In2GaSn in #123
functional: Meep, on r2SCAN+rVV10
WGP extinction ratio at 193 nm: 0.8 dB
transmission of the wire grid at 193 nm: 33 %

Sr2Ti3O8 in C2/m
functional: Meep, on r2SCAN with the gap of HSE06
WGP extinction ratio at 193 nm: 29.4 dB
transmission of the wire grid at 193 nm: 31 %

Ru3Si in Fm-3m
functional: Meep, on r2SCAN
WGP extinction ratio at 193 nm: 19.4 dB
transmission of the wire grid at 193 nm: 30 %

MgSi2 in #212
functional: Meep, on r2SCAN
WGP extinction ratio at 193 nm: 10.1 dB
transmission of the wire grid at 193 nm: 30 %

BaSrBiSbO6 in R3
functional: Meep, on r2SCAN with the gap of HSE06
WGP extinction ratio at 193 nm: 23.2 dB
transmission of the wire grid at 193 nm: 34 %

pseudowollastonite-type BaGeO3 in C2/c
functional: Meep, on r2SCAN with the gap of HSE06
WGP extinction ratio at 193 nm: 4.1 dB
transmission of the wire grid at 193 nm: 76 %

PtInGe in #64
functional: Meep, on r2SCAN
WGP extinction ratio at 193 nm: 17.8 dB
transmission of the wire grid at 193 nm: 30 %

Ga2BiAs in I-42d
functional: Meep, on r2SCAN+rVV10
WGP extinction ratio at 193 nm: 13.4 dB
transmission of the wire grid at 193 nm: 31 %

TiMnZnGa in #47
functional: Meep, on r2SCAN
WGP extinction ratio at 193 nm: 19.9 dB
transmission of the wire grid at 193 nm: 34 %

pyrochlore Lu2V2O7
functional: Meep, on r2SCAN+U with the gap of HSE06
WGP extinction ratio at 193 nm: 21.9 dB
transmission of the wire grid at 193 nm: 36 %

Sc3RhZn2 in Cmmm
functional: Meep, on r2SCAN
WGP extinction ratio at 193 nm: 14.3 dB
transmission of the wire grid at 193 nm: 29 %

Sc4OsCl4 in #15
functional: Meep, on r2SCAN with the gap of HSE06
WGP extinction ratio at 193 nm: 16.2 dB
transmission of the wire grid at 193 nm: 33 %

Sc5AsTe5 in #12
functional: Meep, on r2SCAN+rVV10
WGP extinction ratio at 193 nm: 25.1 dB
transmission of the wire grid at 193 nm: 28 %

TbAl4 in #74
functional: Meep, on r2SCAN
WGP extinction ratio at 193 nm: 9.6 dB
transmission of the wire grid at 193 nm: 29 %

LaAg4Ga2 in Cmmm, gap: HSE06, wavelength: 193, period: 100, width: 30, height: 150
functional: an index that was given by hand
remark: with an index that was given by hand
WGP extinction ratio at 193 nm: 11.7 dB
transmission of the wire grid at 193 nm: 23 %
refractive index n of the film at 193 nm: 1.23
k_film(193 nm): 1.42

delafossite CuFeO2 in #166, gap: HSE06, wavelength: 193, period: 100, width: 30, height: 150
functional: an index that was given by hand
remark: with an index that was given by hand
WGP extinction ratio at 193 nm: 38.8 dB
transmission of the wire grid at 193 nm: 28 %
refractive index n of the film at 193 nm: 2.10
k_film(193 nm): 1.19